Calculations on a Ga atom (bonded to 4 O; 3.97 Å from the defect) at an O vacancy holding two H (charge 0; as two H on metals; the missing O was bonded to 2 In and 2 Zn; nearest metals Zn at 2.1 Å, In at 2.2 Å, Zn at 2.6 Å, In at 3.2 Å and Ga at 3.4 Å) in low-density amorphous structure of InGaZnO4 at 5.24 grams per cubic centimetre with r2SCAN meta-GGA (remark: not checked against measurements; a learned potential made the glass; includes a lasting rearrangement of the glass; with the core hole its sign may differ) yield an initial-state Ga 1s core-level binding energy shift relative to the Ga average in the defect-free film of 0.38 eV and an initial-state gallium 1s core-electron binding energy minus that of the same atom without the defect of 0.28 eV.

Calculations on a Ga atom (bonded to 4 O; to 5 O without the defect; 2.47 Å from the defect) at interstitial H (charge +1; as a hydroxyl; nearest metals Ga at 2.4 Å, Ga at 2.5 Å, Ga at 2.5 Å, Ga at 2.7 Å and Ga at 2.8 Å) in Ga2O3 in the amorphous state with r2SCAN meta-GGA (remark: not checked against measurements; a learned potential made the glass; without the cell's charged background, about 0.2 eV higher per unit of positive charge; with the core hole its sign may differ) yield an initial-state Ga 1s core-level binding energy shift relative to the Ga average in the defect-free film of 0.63 eV and an initial-state gallium 1s core-electron binding energy minus that of the same atom without the defect of 0.21 eV.